Task: estimate the LAK + defect scattering theory result for Cu on Ni's site in Ni2Si in Pnma (the 4c Ni site whose nearest neighbor is Si at 2.32 Å) (remark: not checked against measurements).
Answer: average residual resistivity per at.% over crystal directions, dilute limit 3.43 μΩ cm per at.%

Q: What does RPBE + defect scattering theory give for V_Al in monoclinic CuAl in No. 12 (4i Wyckoff site of Al, closest atom Cu at a distance of 2.43 Å, unit cell with β = 125°) (remark: not checked against measurements)?
A: The average residual resistivity per at.% over crystal directions, dilute limit is 8.80 μΩ cm per at.%.

Task: estimate the r²SCAN + defect scattering theory result for Al_Li in cubic Al3Li in No. 221 (remark: not checked against measurements).
Answer: residual resistivity per atomic percent in the dilute limit 1.78 μΩ cm per at.%

Task: estimate the r²SCAN + defect scattering theory result for Cl_i in cubic AuAl2 in No. 225 (remark: not checked against measurements; a host atom left its site as it relaxed; spin-orbit coupling would change it).
Answer: residual resistivity per atomic percent in the dilute limit 14.9 μΩ cm per at.%

Q: What does PBEsol + defect scattering theory give for Co_i in cubic NiSi2 in No. 225 (remark: not checked against measurements; the real crystal may never be dilute in its defects)?
A: The residual resistivity per atomic percent in the dilute limit is 15.5 μΩ cm per at.%.

Task: estimate the r²SCAN + defect scattering theory result for Pb_Mo in cubic Mo in No. 229.
Answer: residual resistivity per atomic percent in the dilute limit 7.33 μΩ cm per at.%

Q: What does RPBE + defect scattering theory give for Al on Si's site in ZrSi2 in Cmcm (the 4c Si site whose nearest neighbor is Si at 2.60 Å) (remark: not checked against measurements)?
A: The average residual resistivity per at.% over crystal directions, dilute limit is 4.16 μΩ cm per at.%.

Task: estimate the RPBE + defect scattering theory result for off-center N on the Al site in tetragonal Os2Al3 in No. 139 (4e sublattice of Al) (remark: not checked against measurements; spin-orbit coupling would change it; another form has nearly the same energy).
Answer: average residual resistivity per at.% over crystal directions, dilute limit 32.0 μΩ cm per at.%

Task: estimate the LAK + defect scattering theory result for interstitial Sb in CoSi2 in Fm-3m (remark: not checked against measurements; may not be converged with the cell's size).
Answer: residual resistivity per atomic percent in the dilute limit 8.75 μΩ cm per at.%

Task: estimate the PBEsol + defect scattering theory result for Ni vacancy in NiSi in Pnma (remark: not checked against measurements).
Answer: average residual resistivity per at.% over crystal directions, dilute limit 10.7 μΩ cm per at.%

Task: estimate the RPBE + defect scattering theory result for off-center Cl on the Zr site in orthorhombic ZrSi in No. 63 (remark: not checked against measurements).
Answer: average residual resistivity per at.% over crystal directions, dilute limit 56.5 μΩ cm per at.%

Task: estimate the r²SCAN + defect scattering theory result for Ge_Ru in cubic RuAl in No. 221 (remark: not checked against measurements).
Answer: residual resistivity per atomic percent in the dilute limit 7.03 μΩ cm per at.%